DFT results

| crystal | case | theory | remark | result |
|---|---|---|---|---|
| B diffusion along the (10-13)[1-210] symmetric tilt grain boundary in hcp Ru | - | PBEsol | the same calculation in r2SCAN missed its lab check | energy of the substitutional B above the most stable state of B there 2.08 eV; energy of the interstitial B above the most stable state of B there 0.00 eV |
| boron interfacial diffusion at the coincidence-lattice interface of Mo(110) against Si3N4(0001) in its β phase | lattices matched 15:2 by surface cells, in-plane rotation 19.5°, Si3N4 lattice strained to fit by 3.6% and 1.5% | r2SCAN | this method missed its lab check; an idealized interface | energy of the substitutional B above the most stable state of B there 0.68 eV |
| B diffusion along the Σ7(321)[-111] STGB in fcc Ir | - | RPBE | the same calculation in r2SCAN missed its lab check | energy of the substitutional B above the most stable state of B there 0.93 eV; energy of the interstitial B above the most stable state of B there 0.00 eV |
| B diffusion along the coincidence interface of Ru(0001) with Ti-terminated TiN(111) | lattices matched 16:13 by surface cells, in-plane rotation 13.9°, TiN lattice strained to fit by 0.3% and 0.3% | r2SCAN | this method missed its lab check; an idealized interface | energy of the substitutional B above the most stable state of B there 0.65 eV; energy of the interstitial B above the most stable state of B there 0.00 eV |
| B diffusion along the Σ11 (332)[1-10] symmetric tilt grain boundary in bcc Mo | - | r2SCAN | this method missed its lab check | energy of the substitutional B above the most stable state of B there 0.90 eV; energy of the interstitial B above the most stable state of B there 0.00 eV |
| B diffusion along the Σ7 (321)[-111] symmetric tilt grain boundary in bcc W | - | r2SCAN | this method missed its lab check | energy of the substitutional B above the most stable state of B there 1.93 eV; energy of the interstitial B above the most stable state of B there 0.00 eV |